Computed values

We ran PBEsol0 on spinel zinc gallate and found that its calculated maximum bandgap in the neighbourhood of the Fermi energy is 5.006 eV and its calculated electronic gap between occupied and empty levels is 5.006 eV.